DFT results

Ti2TaNbRu4 [R-3m], W substituting for Nb, 1 in 4
functional: r²SCAN
lattice constant a: 4.400 Å
lattice constant c: 21.61 Å
mean distance from the doped site to its 8 nearest neighbours: 2.715 Å
change in volume per atom: -0.346 %

ordered W$_{0.375}$Mo$_{0.625}$ [Pmmm, #47]
functional: BLYP
density of states within about 0.4 eV of the Fermi level: 0.610 states/eV per atom

ScB$_7$N$_8$ [Cm, #8], neutral missing N atom (site 4 of 8), 48-site supercell
functional: rev-vdW-DF2
largest spin moment on one atom: 0.384 μB

FeCoSi$_4$ [R-3m, #166]
functional: SevenNet-l3i5 (machine-learned potential)
lowest optical phonon at the zone centre (negative if imaginary): 88.30 cm⁻¹

(110)-oriented Li$_2$GaPTe surface [P4/mmm, #123], 10.1 Å thick layer
functional: LDA
work function: 4.78 eV

Li$_4$PdCdIn$_2$ [R3m, #160], substitutional Mg on the Cd site, sublattice concentration 1/4
functional: GGA-PBE
lattice constant a: 4.654 Å
lattice constant c: 22.94 Å
mean distance from the doped site to its 14 nearest neighbours: 3.096 Å
change in volume per atom: 0.238 %

(11-20)-oriented K$_2$Pb$_2$PSb surface [P3m1, #156], 6.7 Å thick layer
functional: HSE06@PBE
calculated band gap: 0.78 eV

LiOs$_2$CuO$_6$ [R32, #155], substitutional Sn on the Cu site, sublattice concentration 1/4
functional: GGA-PBE
lattice constant a: 5.244 Å
lattice constant c: 13.29 Å
mean distance from the doped site to its 3 nearest neighbours: 2.077 Å
change in volume per atom: 1.660 %

ordered In$_{0.5}$Ga$_{1.5}$O$_3$ [Cm, #8], neutral missing O atom (site 1 of 6), 30-atom cell, μ$_i$ = μ$_i$(pure element)
functional: LDA
remark: doubtful: it includes the strain energy of another functional's geometry
formation energy: 4.61 eV

2H delafossite AgAlO$_2$
functional: HSEsol
calculated widest gap near the Fermi level: 2.936 eV
calculated gap between filled and empty levels: 2.936 eV
experimental value: AgAlO2 (β, cristobalite type): band gap 2.95 eV

PbGeC$_2$ [P3m1, #156]
functional: B3LYP
calculated widest gap near the Fermi level: 1.377 eV
calculated gap between filled and empty levels: 1.377 eV

rock-salt HfN [Fm-3m]
functional: GGA-PBEsol
density of states within about 0.2 eV of the Fermi level: 0.304 states/eV per atom
mean Fermi velocity: 10.90 10⁵ m/s

(010)-oriented YScN$_2$ surface [C2/m, #12], 5.0 Å thick layer
functional: GGA-PBEsol
surface energy: 2.74 J/m²

(001)-oriented ordered Si$_{0.5}$Ge$_{0.5}$ surface [C2/c, #15], film thickness: 5.6 Å, termination: H
functional: GGA-PBE
remark: doubtful: it includes the strain energy of another functional's geometry
surface energy relative to the bulk and H2 molecules: 0.449 J/m²

(100)-oriented MgSiO$_3$ surface [C2/m, #12], 15.5 Å thick layer
functional: GGA-PBEsol
ionization potential: 6.55 eV

ScGaN2 [R-3m], (10-10) surface, 5.4 Å film
functional: LDA
remark: doubtful: it includes the strain energy of another functional's geometry
surface energy: 1.81 J/m²